First-principles data

At the r2SCAN+rVV10 level, TiNb2Te6 (C2/m, no. 12) (remark: metallic, and in good metals electrons carry most of the heat) shows a Pugh's ratio B/G of 1.32, a compressional wave velocity of 2.94 km/s, a transverse wave speed c_T of 1.81 km/s, an average elastic wave velocity v_m of 1.99 km/s, a Θ_D of 197 K and a minimum lattice thermal conductivity of 0.40 W/m-K.